DFT results

According to r2SCAN, from the Fermi surface, Sc3SiC3 (space group Cmcm) has an average plasma frequency ωp of 2.53 eV. At the r2SCAN, from the Fermi surface level, Rh6LaSi4 (space group P-6m2) shows an average plasma frequency ωp of 3.43 eV. According to r2SCAN, from the Fermi surface, Sr3Sb4O12 (space group Im-3m) has an average plasma frequency ωp of 3.20 eV. At the r2SCAN, from the Fermi surface level, InNi2Ca2 (space group Cmmm) shows an average plasma frequency ωp of 4.46 eV. At the r2SCAN, from the Fermi surface level, CdLa2N (space group Cmcm) shows an average plasma frequency ωp of 3.05 eV. At the r2SCAN+rVV10, from the Fermi surface level, PdNb2S6 (space group C2/m) shows an average plasma frequency ωp of 1.65 eV. At the r2SCAN, from the Fermi surface level, TaLa4N5 (space group I4) shows an average plasma frequency ωp of 3.33 eV. According to r2SCAN, from the Fermi surface, Zn5Sr2Si3 (space group P4mm) has an average plasma frequency ωp of 4.03 eV.